DFT results

When an In atom (neighbours O at 2.06, 2.12, 2.13, 2.19 and 2.24 Å; nearest metal In at 3.23 Å; 2.27 Å from the defect) at an O vacancy (charge +2; the missing O was bonded to 3 In and 1 Zn; nearest metals Zn at 2.3 Å, In at 2.3 Å, In at 2.4 Å, In at 2.7 Å and Zn at 3.1 Å) in a-InGaZnO (In:Ga:Zn = 10:1:1) is calculated with r2SCAN (remark: not checked against measurements; a learned potential made the glass; without the cell's charged background, about 0.2 eV higher per unit of positive charge; with the core hole its sign may differ), the initial-state indium 1s core-electron binding energy minus its mean value in the film without defects is 0.58 eV and the initial-state In 1s core-level shift (CLS) from the same atom's binding energy in the pristine structure is 0.69 eV.

We ran r2SCAN on an In atom (bonded to 5 O; 3.85 Å from the defect) at interstitial H (charge +1; as a hydroxyl; nearest metals Ga at 2.4 Å, Zn at 2.5 Å, In at 2.9 Å, Zn at 2.9 Å and Zn at 3.0 Å) in low-density a-InGaZnO4 (ρ = 5.24 g/cm³) (remark: not checked against measurements; a learned potential made the glass; includes a lasting rearrangement of the glass; without the cell's charged background, about 0.2 eV higher per unit of positive charge; with the core hole its sign may differ) and found that its initial-state indium 1s core-electron binding energy minus its mean value in the film without defects is 0.35 eV and its initial-state In 1s core-level shift (CLS) from the same atom's binding energy in the pristine structure is 0.04 eV.

We ran r2SCAN on an In atom (bonded to 5 O; 3.78 Å from the defect) at an O vacancy (charge +2; the missing O was bonded to 1 Ga and 2 Zn; nearest metals Zn at 2.0 Å, Ga at 2.1 Å, Zn at 2.3 Å, In at 3.5 Å and Ga at 3.6 Å) in a-InGaZnO (In:Ga:Zn = 4:2:3) (remark: not checked against measurements; a learned potential made the glass; without the cell's charged background, about 0.2 eV higher per unit of positive charge; with the core hole its sign may differ) and found that its initial-state indium 1s core-electron binding energy minus its mean value in the film without defects is 0.31 eV and its initial-state In 1s core-level shift (CLS) from the same atom's binding energy in the pristine structure is 0.03 eV.

When an In atom (bonded to 5 O and 1 H; to 5 O without the defect; 1.95 Å from the defect) at an O vacancy holding one H (charge -1; as H on metal; the missing O was bonded to 1 In and 2 Ga; nearest metals Ga at 1.9 Å, In at 2.0 Å, Ga at 2.7 Å, Zn at 3.1 Å and Zn at 3.3 Å) in a-InGaZnO (In:Ga:Zn = 2:1:1) is calculated with r2SCAN (remark: not checked against measurements; a learned potential made the glass; it may ionize in a larger cell; metals trap two of the electrons, and in HSE06 such forms are almost never as stable as charge +1; without the cell's charged background, about 0.2 eV higher per unit of positive charge; with the core hole its sign may differ), the initial-state indium 1s core-electron binding energy minus its mean value in the film without defects is 0.75 eV and the initial-state In 1s core-level shift (CLS) from the same atom's binding energy in the pristine structure is 0.46 eV.